DFT results

With LDA, we obtain for InAlB<sub>2</sub>N<sub>4</sub> (P3m1) an average DOS within approximately ±0.2 eV of the Fermi level of 0.319 states/eV per atom. Calculations on La (Im-3m) (at 4 GPa) with r2SCAN yield an average DOS within approximately ±0.2 eV of the Fermi level of 2.596 states/eV per atom and a ⟨v<sub>F</sub>⟩ of 3.288 10⁵ m/s. With GFN1-xTB (tight binding), we obtain for R8 Ge (+2% isotropic strain within the (0001) plane) an average DOS within approximately ±0.2 eV of the Fermi level of 0.094 states/eV per atom, a strain-induced change in total energy of 6.711 meV per atom and an avg. in-plane stress (+ = tension) of 2.262 GPa. With PBE, we obtain for HfMoO<sub>5</sub> (Pm) (+3% isotropic strain within the (001) plane) a lattice parameter a of 4.095 angstrom, a b-axis length of 3.907 angstrom, a lattice parameter c of 6.525 angstrom, a density of 5.739 g/cm^3, a mean distance to the closest neighbouring atom of 1.899 angstrom and a shortest Hf nearest-neighbour distance of 1.995 angstrom.